Simulation summary

| Crystal | Symmetry | Case | Theory | Remark | Result |
|---|---|---|---|---|---|
| C3 Nb3 Ti1(11-20) surface | R3m, No. 160 | 7.7-Å-thick slab | MACE-MPA-0 (machine-learned potential) | - | surface energy 2.7 J/m² |
| Hg3S2Se | Cmc21 | - | PBEsol | - | shear modulus (Hill average) 14.94 GPa; Young's modulus (Hill average) 41.20 GPa; Poisson's ratio (Hill average) 0.379; longitudinal speed of sound in a polycrystal 3.137 km/s; transverse speed of sound in a polycrystal 1.385 km/s; elastic Debye temperature 156.2 K |
| Cl7 K1 Mo2 O2 | C2/c, No. 15 | fluorine on the chlorine site (site 4 of 4), 1 out of 14 | r²SCAN | - | substitution energy -1.8 eV |
| In1 Ir2 Mg1(110) surface | Fm-3m, No. 225 | 8.9-Å-thick slab | MACE-MPA-0 (machine-learned potential) | - | surface energy 1.6 J/m² |
| Mg1 Pd2 Zr1 | - | film with its surfaces parallel to the (110) planes, t ≈ 9 Å, outermost Mg atoms replaced with Sn | r²SCAN | - | calculated band gap 0.0 eV |
| Si8 Ta2 Ti1 Zr1 | C2, No. 5 | niobium on the tantalum site, 1 out of 6 | HSE06 | - | density of states within about 0.4 eV of the Fermi level 0.337 states/eV per atom |
| Be2CuGaSe4 | I-42m | - | r²SCAN | - | elastic constant C44 54.39 GPa; Poisson's ratio (Hill average) 0.269; longitudinal speed of sound in a polycrystal 5.151 km/s; transverse speed of sound in a polycrystal 2.897 km/s; elastic Debye temperature 356.4 K |
| Au1 Rb1 S2 Se1 | C2/c, No. 15 | - | PBEsol | - | calculated band gap 1.3 eV |
| N5 Ta4 V1 | P-6m2, No. 187 | neutral vacant vanadium site, 40 atoms per supercell, pure elements as reference | SevenNet-0 (machine-learned potential) | - | defect formation energy 2.0 eV |
| Be2 Mg4 S1 Se2 Te3 | Cm, No. 8 | - | HSE06 | - | mean distance from Te to its 4 nearest neighbours 2.657 Å; mean distance from S to its 4 nearest neighbours 2.379 Å |
| S6 Se4 Sn4 Ta1 | P3m1, No. 156 | indium on the tin site (site 2 of 4), 1 out of 12 | r²SCAN | doubtful: it includes the strain energy of another functional's geometry | substitution energy 0.6 eV |
| Cl1 Sb1 Se1 | C2/m, No. 12 | two-dimensional crystal, 2 ML | r2SCAN+D3(BJ)-ATM | - | ionization potential 6.1 eV |